Calculated properties

Calculations on an O atom (bonded to 1 In and 2 Ga at 1.87 to 2.15 Å) in amorphous InGaZnO4 (cooled at 270 K/ps) (defect-free, quenched sample 8) with r²SCAN with semicore states (remark: such values missed their lab check; a learned potential made the glass) yield a nuclear quadrupole coupling constant C_Q of ¹⁷O of 5.70 MHz.